{"formula": "PdNbSe", "sg": "P213", "xc": "AM05", "D(E) averaged from about 0.4 eV below to about 0.4 eV above E_F [states/eV per atom]": 1.019}
{"formula": "Hf2ZrSe6", "sg": "R-3", "xc": "rev-vdW-DF2", "V/N [Å³ per atom]": 24.9}
{"formula": "CoPd7", "sg": "Fm-3m", "case": "on the lattice of CoFe7", "xc": "r2SCAN", "C44 [GPa]": 211.5, "max. atomic spin moment m_s [μB]": 2.199, "Poisson's ratio (Hill)": 0.368, "v_L (polycrystal) [km/s]": 6.906, "polycrystalline transverse sound velocity [km/s]": 3.157, "θ_D^el [K]": 463.6}
{"formula": "Cu2HgSnSe2S2", "sg": "Fmm2", "case": "biaxially strained by -1.6% in the (001) plane", "xc": "PBEsol", "calculated energy band gap [eV]": 0.00}
{"formula": "ordered Sn0.5625Si0.4375", "sg": "P3m1", "case": "at 2 GPa", "xc": "r2SCAN", "D(E) averaged from about 0.4 eV below to about 0.4 eV above E_F [states/eV per atom]": 0.143}
{"formula": "TiPt2Se5Te", "sg": "P3m1", "xc": "r2SCAN+SOC", "D(E) averaged from about 0.2 eV below to about 0.2 eV above E_F [states/eV per atom]": 0.210}
{"formula": "MgZn5S6", "sg": "P3m1", "xc": "PBEsol", "remark": "without LO-TO splitting", "highest Γ-point phonon frequency [cm⁻¹]": 400}
{"formula": "Sc2TiO", "sg": "P63/mmc", "case": "biaxially strained by -1% in the (0001) plane", "xc": "SevenNet-l3i5 (machine-learned potential)", "E(ε) − E(0) [meV atom⁻¹]": 2.142, "average in-plane stress (σ_xx + σ_yy)/2 (tensile > 0) [GPa]": -2.242}
{"formula": "BaCoSn3", "sg": "I4mm", "case": "applied [110]–[001] shear of +1.2%", "xc": "r2SCAN", "D(E) averaged from about 0.2 eV below to about 0.2 eV above E_F [states/eV per atom]": 0.492, "E(ε) − E(0) [meV atom⁻¹]": 0.346, "shear stress τ [GPa]": 0.370}
{"formula": "CaGaSn", "sg": "P63/mmc", "case": "at 1 GPa", "xc": "r2SCAN", "remark": "doubtful", "D(E) averaged from about 0.4 eV below to about 0.4 eV above E_F [states/eV per atom]": 0.143}
{"formula": "WTa2Co", "sg": "R-3m", "xc": "EAM (force field)", "lowest Γ-point phonon frequency excluding acoustic modes (imaginary reported as negative) [cm⁻¹]": 27.60}
{"formula": "Ge2H4O2SSe", "sg": "Pc", "case": "at 1 GPa", "xc": "HSE06+D3", "m_e* [m0]": 0.66}